DFT results

C14H8F16I2N2 (P-1) by r2SCAN+rVV10 → average QTAIM atomic volume of C 6.3 Å³, average QTAIM atomic volume of H 6.3 Å³, average QTAIM atomic volume of N 22.4 Å³, average QTAIM atomic volume of I 45.7 Å³, average QTAIM atomic volume of F 14.2 Å³
hexagonal IrMo4Zr9 (P63/mmc, #194) by DFT (r2SCAN) → average QTAIM atomic volume of Zr 18.6 Å³, average QTAIM atomic volume of Mo 23.1 Å³, average QTAIM atomic volume of Ir 29.0 Å³
Tl6PbCl8 (R-3) by r2SCAN+rVV10 → average QTAIM atomic volume of Tl 30.8 Å³, average QTAIM atomic volume of Pb 22.7 Å³, average QTAIM atomic volume of Cl 31.1 Å³
cubic AlV6Ge (Pm-3, #200) by DFT (r2SCAN) → average QTAIM atomic volume of V 12.5 Å³, average QTAIM atomic volume of Al 14.0 Å³, average QTAIM atomic volume of Ge 18.6 Å³
monoclinic Mn8CrNb3 (Cm, #8) by DFT (r2SCAN) → average QTAIM atomic volume of Nb 16.4 Å³, average QTAIM atomic volume of Cr 13.9 Å³, average QTAIM atomic volume of Mn 13.9 Å³
monoclinic MoCuO4 (P2/c, #13) by r2SCAN+U → average QTAIM atomic volume of Cu 8.9 Å³, average QTAIM atomic volume of Mo 8.7 Å³, average QTAIM atomic volume of O 11.9 Å³
triclinic C2H18CoN2O12S2 (P-1, #2) by r2SCAN+U+rVV10 → average QTAIM atomic volume of N 12.6 Å³, average QTAIM atomic volume of H 2.8 Å³, average QTAIM atomic volume of Co 9.3 Å³, average QTAIM atomic volume of C 7.8 Å³, average QTAIM atomic volume of S 3.5 Å³, average QTAIM atomic volume of O 16.2 Å³
monoclinic InCoZr3 (C2/m, #12) by DFT (r2SCAN) → average QTAIM atomic volume of Zr 18.7 Å³, average QTAIM atomic volume of Co 20.2 Å³, average QTAIM atomic volume of In 25.8 Å³
TmPt2B (P6222) by DFT (r2SCAN) → average QTAIM atomic volume of Tm 14.0 Å³, average QTAIM atomic volume of Pt 21.3 Å³, average QTAIM atomic volume of B 6.7 Å³
Mg2Hf3Ag2 (Cmmm) by DFT (r2SCAN) → average QTAIM atomic volume of Mg 13.4 Å³, average QTAIM atomic volume of Hf 20.0 Å³, average QTAIM atomic volume of Ag 29.5 Å³
cubic Sc3SiN (Pm-3m, #221) by DFT (r2SCAN) → average QTAIM atomic volume of Sc 11.3 Å³, average QTAIM atomic volume of Si 33.7 Å³, average QTAIM atomic volume of N 13.7 Å³
orthorhombic SnRuTi (Pnma, #62) by DFT (r2SCAN) → average QTAIM atomic volume of Ti 11.0 Å³, average QTAIM atomic volume of Ru 20.1 Å³, average QTAIM atomic volume of Sn 19.0 Å³
monoclinic AcBa5S6 (C2/m, #12) by r2SCAN+rVV10 → average QTAIM atomic volume of Ba 27.8 Å³, average QTAIM atomic volume of Ac 26.2 Å³, average QTAIM atomic volume of S 35.6 Å³
tetragonal W6TaTi (P4/mmm, #123) by DFT (r2SCAN) → average QTAIM atomic volume of Ti 9.5 Å³, average QTAIM atomic volume of Ta 13.9 Å³, average QTAIM atomic volume of W 17.5 Å³
orthorhombic Be2B24C (C222, #21) by DFT (r2SCAN) → average QTAIM atomic volume of Be 1.9 Å³, average QTAIM atomic volume of B 7.3 Å³, average QTAIM atomic volume of C 13.5 Å³
trigonal PaPb2Cs3O6 (P-3m1, #164) by DFT (r2SCAN) → average QTAIM atomic volume of Cs 34.4 Å³, average QTAIM atomic volume of Pb 32.2 Å³, average QTAIM atomic volume of Pa 15.6 Å³, average QTAIM atomic volume of O 15.7 Å³